Simulation summary

[r2SCAN-D4//ωB97X-D3(BJ)] gas-phase dissociative electron attachment e⁻ + HfEt(NMe2)2 → HfEt(NMe2) + NMe2⁻ (remark: not checked against measurements; the spin-orbit correction may lower a closed shell slightly too much): thermochemical threshold energy at 0 K = 3.51 eV
[r2SCAN+rVV10] adsorbed CHF3 on clean CoSi2(111) with a Si–Co–Si triple layer as the outermost layer, coverage 0.91 per nm², intact: deformation energy of the surface = 0.00 eV, deformation energy of the adsorbate = 0.00 eV, interaction energy of the deformed adsorbate and surface = -0.19 eV, nonlocal dispersion term of the adsorption energy = -0.13 eV, zero-point energy change on adsorption = 0.01 eV, highest harmonic wavenumber of the adsorbate = 3094 cm-1
[DD-RSH-CAM] sphalerite (zinc(II) sulfide), point defect As_S (remark: this method missed its lab check on levels): zero phonon line (electron capture at charge 0) = 2.55 eV, relaxation energy (electron capture at charge 0) = 0.53 eV, mean phonon energy (electron capture at charge 0) = 30 meV, lower bound on the Huang Rhys factor (electron capture at charge 0) = 17.8, classical barrier to nonradiative capture (electron capture at charge 0) = 1.93 eV, emission peak if radiative (electron capture at charge 0) = 2.02 eV
[r2SCAN on r2SCAN+rVV10 geometries] clean α-Al2O3(0001) surface, F atom (bonded to C; one of 3 alike) of intact adsorbed CF4, coverage 0.73 per nm²: Bader charge of F (ground state) = -0.65 e, Bader charge of F (with the core hole, counting its charge) = 0.08 e, adsorbate's gain of Bader electrons with the core hole (which overstates the charge transfer) = 0.06
[DFT-r2SCAN] metallic rhodium (Fm-3m), isolated 1.14 nm thick (100) slab, 6 atomic layers, with 6.9 H atoms/nm² adsorbed in an ordered layer on the top face: density of states at the Fermi level (per atom of the conductor) = 1.28 states/(eV atom)
[PBE0-D3(BJ)/SMD//B3LYP-D4] the aqueous reaction SiF(SiH3)3 + H2O2 → SiF(SiH3)2(OSiH3) + H2O, undissociated molecules at 1 mol/L in pure water, no explicit solvent (remark: checked against only a few measurements): Gibbs energy of reaction at 25 °C = -490.4 kJ/mol
[DFT-PBEsol] SrTiO3 perovskite with 2 Sc on Ti sites and 1 oxygen vacancy per 4 f.u., lowest arrangement found, stress-free, space group Cm (remark: not checked against measurements): lowest zone-center optical phonon (19-atom cell, no LO-TO splitting) = 70 cm-1, highest zone-center optical phonon (19-atom cell, no LO-TO splitting) = 813 cm-1
[DFT-r2SCAN] NbAl3 (I4/mmm), F trapped at a vacancy of Al, the lowest of the inequivalent Al sites, F next to 1 Al and 2 Nb (remark: rough, from a coarse k-mesh): relaxation volume = 2.7 Å³